BeCd24Mg7Te32(113) surface (Fmm2, No. 42) by r2SCAN => surface energy σ 0.4 J/m^2
CuPt-type In0.5Ga0.5P(01-15) surface by r2SCAN (remark: may be polar) => surface energy σ 1.0 J/m^2
CaCu3MnO12Ru3(12-32) surface (R-3, No. 148) by r2SCAN => surface energy σ 1.5 J/m^2
AgSSb(100) surface (Pnma, No. 62) by r2SCAN+rVV10 => surface energy σ 0.4 J/m^2
SrPt2 (Fd-3m), (311) surface by r2SCAN => surface energy σ 1.2 J/m^2
Ca8O16PbZn7(20-1) surface (Cm, No. 8) by r2SCAN => surface energy σ 0.8 J/m^2
FeAsS (P21/c), (11-1) surface, no spin by r2SCAN => surface energy σ 1.5 J/m^2
Sr2MgCu2 (Immm), (112) surface by r2SCAN+rVV10 => surface energy σ 0.7 J/m^2
AlSiCN (Pmn21), (110) surface by r2SCAN => surface energy σ 2.5 J/m^2
AlFO(001) surface (Pnma, No. 62) by r2SCAN => surface energy σ 1.3 J/m^2
B19 IrW(011) surface by r2SCAN => surface energy σ 3.1 J/m^2
VAu4 (I4/m), (110) surface by r2SCAN => surface energy σ 1.2 J/m^2